{"formula": "AlSe (aluminum selenide)", "case": "2D slab, uniaxial ε = -0.75% along the shortest lattice translation", "xc": "GLLB-SC", "CBM effective mass [mₑ]": 0.38}